Calculated properties

Task: estimate the HSE06 ΔSCF on r2SCAN+rVV10 geometries result for a surface O atom (bonded to Si, and to Si of the adsorbate; 0.4 Å below the adsorbate-free surface's top heavy atom) beside the adsorbed product of the step O-SiMe2(NMe2)* + H2O → O-SiMe2(OH)* + HNMe2 (earlier: SiMe2(NMe2)2 binds at O-H and loses NMe2 as HNMe2) on amorphous SiO2 surface at a coverage of 4.1 OH per nm² (adsorbate coverage of 0.69 per nm²) (remark: its lab check passed, but had no case like this; one small patch, and a learned potential made the glass; the surface is metastable, as it has a lower form; the product may have lower forms).
Answer: E_B(O 1s) (adsorbate-free surface E_vac = 0, calibrated to one experimental line) 537.76 eV and ΔE_B(O 1s) relative to the substrate line -0.41 eV